Computed values

Be4Te3Se in P-4m2, Be vacancy, site 2g at 0 0.5 0.61 | r2SCAN with HSE06 band edges (remark: further charges may be stable) | unpaired electron number in the q = -1 state: 1 | unpaired electron number in the q = -2 state: 0.00
monoclinic Cu₄Na₂S₃ in C2/m, N_S, crystallographic site 4i, (x, y, z) = (0.35, 0, 0.46) | r2SCAN with HSE06 band edges | acceptor level (0/-1) above E_v: 0.03 eV | acceptor level (0/-1) below E_c: 0.74 eV
monoclinic As₂BaO₈Zn₂ in P2₁/c, As_Zn, Wyckoff site 4e at 0.43, 0.08, 0.72, growth conditions giving the lowest defect formation energy | r2SCAN with HSE06 band edges (remark: further charges may be stable) | E_f(q = +1, E_F = E_VBM): -1.55 eV
orthorhombic N₂OSi₂ in Cmc2₁, O_N–Hᵢ complex | r²SCAN (remark: O_N–H_i(+2) is lower with its parts further apart) | metastable double donor level (+2/+1) above E_v: 2.49 eV
argutite (GeO₂), As_Ge–Si_Ge complex | r²SCAN | metastable donor level (+1/0) above E_v: 2.70 eV | metastable acceptor level (0/-1) above E_v: 2.44 eV
tetragonal CoPTa₄ in P4/mcc, (100) facet, terminated by half a layer of P, with Ta beneath | r²SCAN | surface energy σ: 2.52 J/m2
hexagonal Ni₂Si in P-62m, (11-20) facet, Ni-terminated, with 3 Si beneath | r²SCAN | E_vac − E_F: 4.91 eV; vs experiment: Ni2Si (Pnma): work function = 4.94 eV
NiₓCu₁₋ₓNb₂O₆ (x = 0.25) in Pbcn, statistically disordered mixed crystal | HSE | calculated E_g: 3.45 eV
SrZr4(PO4)6 in R-3, Al on Zr's site, site 6c at 0 0 0.15, in the growth that favours it most | r2SCAN with HSE06 band edges (remark: further charges may be stable) | E_f(q = 0, E_F = E_VBM): 1.68 eV | E_f(q = -1, E_F = E_VBM): 3.42 eV
triclinic UH₁₂C₈O₆ in P-1, (011) facet, H-terminated, with C and 2 H beneath | r2SCAN+rVV10 | surface energy σ: 1.01 J/m2
rhombohedral Ir₃Se₈ in R-3, Al in dilute solid solution | r²SCAN (remark: it replaces Ir) | E_sol at the solubility limit: 0.58 eV | solute misfit volume: 4.2 Å³ per solute atom
orthorhombic ErH₂K₃O₁₀Si₃ in Pnma, Er_K, 4c site (0.13, 0.25, 0.08), most favorable growth conditions for this defect | r2SCAN with HSE06 band edges (remark: further charges may be stable) | formation energy (E_F = E_g/2): 3.06 eV
tungstenite (S₂W) in P6₃/mmc, Hᵢ | r2SCAN+rVV10 with HSE06 band edges | unpaired electron number in the q = +1 state: 0.00 | unpaired electron number in the q = 0 state: 1
tetragonal O₉SrV₄ in P4/n, (100) facet, O-terminated, with VO beneath | r2SCAN+U | position of filled surface states above the valence band edge: 0.48 eV | depth of empty surface states below the conduction band minimum: 0.17 eV | isotropic surface stress f (tensile positive): 0.3 N/m
tetragonal NaRbS in P4/nmm, (101) facet, Rb-terminated, with Na beneath, from the bulk band edges | r2SCAN+rVV10 | EA: 0.17 eV
monoclinic C₅H₄N₂O₅Pb in P2₁/c, (10-1) facet, terminated by H (out of CHN), with half a layer of Pb₂H₂O₂, CN (out of CHN) and H₂O₂ beneath | r2SCAN+rVV10 | surface energy σ: 0.35 J/m2